Computed values

Task: estimate the hybrid DFT (HSE06) result for Ga_Ge in monoclinic ordered Ge0.2Si0.8C (space group C2, #5) (1 of 4 replaced).
Answer: calculated largest gap near E_F 1.238 eV and calculated E_gap (HOMO-LUMO) 0.000 eV

Task: estimate the AM05 result for monoclinic MgZnPb4Sn2Se4S4 (space group Pm, #6) (remark: doubtful: it includes the strain energy of another functional's geometry).
Answer: E_form -0.60 eV atom⁻¹

Task: estimate the DFT-PBEsol result for a hexagonal Nb2PtAl3(10-10) slab (space group P63/mmc, #194) (4.5-Å-thick slab).
Answer: calculated E_gap 0.00 eV

Q: What does DFT-PBEsol give for Vac_La⁰ in monoclinic LaRhSi2 (space group P21/m, #11) (32-atom cell, μ_i = μ_i(pure element))?
A: The formation enthalpy is 4.02 eV.

Q: What does PET-OMat-S (machine-learned potential) give for the (001) surface of WRh3 (space group Pmmn) (9.5 Å film)?
A: The surface formation energy is 2.30 J m⁻².

Q: What does PET-MAD-S 1.6 (machine-learned potential) give for orthorhombic BaSrAu2Sn2 (space group Imm2, #44)?
A: The bulk elastic modulus is 45 GPa.

Q: What does HISS give for tetragonal Y8CuAu5Zn2 (space group I4/mmm, #139) (remark: doubtful: it includes the strain energy of another functional's geometry)?
A: The E_mix (ref. Y4Au3Zn and Y4Cu3Zn, both P4/mmm) is -6.272 meV atom⁻¹.

Task: estimate the hybrid DFT (HSE06) result for Ge_P (site 1 of 2) in orthorhombic In2Al2NP3 (space group Pmm2, #25) (1 of 12 replaced).
Answer: calculated E_gap (HOMO-LUMO) 0.000 eV

Task: estimate the DFT (r2SCAN) result for the (110) surface of MgSc2Zn (space group P4mm) (6.6 Å film).
Answer: electronic density of states near the Fermi level (within about 0.2 eV) 1.026 states/eV per atom

Task: estimate the rev-vdW-DF2 result for a tetragonal SrAu2Al2(1 0 0) slab (space group I4/mmm, #139) (8.6-Å-thick slab).
Answer: workfunction 3.92 eV

Q: What does HISS give for Vac_Sb⁰ in tetragonal CrPt6Sb (space group P4/mmm, #123) (simulation box of 32 atoms) (remark: doubtful)?
A: The total spin moment per cell is 20.13 Bohr magnetons.

Task: estimate the MS2 result for the (110) surface of Ag2ClBr (space group I-42d) (4.2 Å film).
Answer: IP 6.17 eV